Task: estimate the DFT-HSE06 result for tetragonal Ca₃Sc₂Os intermetallic (P4/mmm).
Answer: theoretical band gap Eg 0.00 eV

Q: What does evGW0@r2SCAN give for rhombohedral Hf₃PtS₇Te (R3m)?
A: The theoretical band gap Eg is 1.28 eV.

Task: estimate the v2-sregTM result for hexagonal ZrAuGa intermetallic (P6̄m2).
Answer: theoretical band gap Eg 0.00 eV

Q: What does B1WC give for monoclinic InAl₂P₂Bi (Cm) (using the InAl₂P₂Sb cell parameters)?
A: The theoretical band gap Eg is 1.33 eV.

Q: What does DD-r2SCANH give for rhombohedral CsKAuCl (cesium potassium gold chloride) (R3m)?
A: The theoretical band gap Eg is 4.47 eV.

Task: estimate the DFT-PBEsol result for pyrite-type cadmium peroxide (biaxially strained by -1.2% in the (110) plane).
Answer: theoretical band gap Eg 1.27 eV

Q: What does DFT-HSE06 give for RhIn2 (Fm-3m)?
A: The theoretical band gap Eg is 0.00 eV.

Q: What does DFT-HSE06 give for K4ZnNiSe4 (C2/m)?
A: The theoretical band gap Eg is 1.29 eV.